gaseous NbF5(SMe2), name: (dimethyl sulfide)pentafluoroniobium
functional: ωB97X-D3(BJ)
largest F-Nb-S angle: 178 degrees